Computed values

HSE06 on r2SCAN geometries run on amorphous ternary oxide containing gallium and zinc in a mole ratio of 5 to 1, O atom (bonded to 2 Ga and 1 Zn; to 3 Ga and 1 Zn without the defect; 2.58 Å from the defect) at an O vacancy holding one H (charge +1; as H on metal; the missing O was bonded to 2 Ga and 2 Zn; nearest metals Ga at 1.9 Å, Zn at 2.0 Å, Zn at 2.3 Å, Ga at 2.4 Å and Ga at 3.2 Å) (remark: such values missed their lab check; a learned potential made the glass) finished: NQCC C_Q for ¹⁷O = 5.18 MHz
HISS run on interstitial O₂ in a-InGaZnO with In:Ga:Zn = 2:1:1, site next to a void, relaxing at q = 0 to triplet O₂ with no O–metal bonds (remark: a learned potential made the glass; not checked against measurements, and a related check on crystals missed; one site in one model) finished: correlation energy U = 0.44 eV
r2SCAN-D4/SMD//B3LYP-D4 with 12 explicit outer waters run on the aqueous equilibrium [Ni(H2O)6]²⁺ + CN⁻ ⇌ [Ni(CN)(H2O)5]⁺ + H2O, ligand, in any protonation state: cyanide (remark: the same calculation in ωB97M-V/SMD missed its lab check; the method's mean absolute error on like measurements is 1.9 log units) finished: log10 K_assoc at T = 25 °C = 11.3
PBEsol ΔSCF on HSE06 geometries run on Al₂O₃/SiO₂/Si(001), O atom (bonded to 1 Si at 1.65 Å and 2 Al at 1.79 to 2.00 Å; 0.1 Å into the amorphous Al2O3 from the SiO2/Al2O3 interface nearest the channel's upper face) in a stack (remark: atoms' shifts narrowly missed their lab check; one small model of the interface; includes this model's interface dipole) finished: ΔEB(O 1s) relative to the average inside the amorphous SiO₂ on the upper channel face = 0.50 eV, ΔE_init(O 1s) relative to the mean binding energy inside the a-SiO₂ on the channel's upper face = 0.61 eV, final-state shift ΔE_final(O 1s) from the mean line inside the a-SiO₂ on the upper channel surface = -0.11 eV